Task: estimate the r2SCAN result for Mg2Ag9Ga [P4/mmm, no. 123].
Answer: ħω_p 7.63 eV, root-mean-square Fermi velocity 11.6 ×10⁵ m/s, resistivity–mean free path product (ρλ) 10.2 ×10⁻¹⁶ Ω m², lowest free-carrier plasma energy 7.42 eV, Drude plasma energy (maximum over directions) 7.74 eV and resistivity scaling figure of merit ρλ for the best axis 9.82 ×10⁻¹⁶ Ω m²

Q: What does r2SCAN give for Nb3Ge2 [P4/mbm, no. 127]?
A: The ħω_p is 3.66 eV, the root-mean-square Fermi velocity is 3.69 ×10⁵ m/s, the resistivity–mean free path product (ρλ) is 15.4 ×10⁻¹⁶ Ω m², the lowest free-carrier plasma energy is 2.57 eV, the Drude plasma energy (maximum over directions) is 4.10 eV and the resistivity scaling figure of merit ρλ for the best axis is 13.0 ×10⁻¹⁶ Ω m².